[ωB97M-V//r2SCAN+rVV10] bare monoclinic WO3(001), ligand transfer O* + SOCl2 → O-SOCl* + Cl*, which hands Cl to a top W atom (originally bonded to 5 O), 1.08 nm² cell (remark: not checked against measurements; other bonds change too): reaction energy from the separated reactants to the product = -0.46 eV
[r2SCAN+rVV10] HfO2 in the tetragonal P42/nmc phase with 12.5% silicon substitution on the cation sublattice, σ = 0, single SQS configuration, Hf28Si4O64 (remark: the tetragonal cell is distorted, and is tetragonal only on average; the cell is held, and may deform if free): average Z*_Born(Si) = 3.95 e, average Z*_Born(Hf) = 5.15 e, average Z*_Born(O) = -2.50 e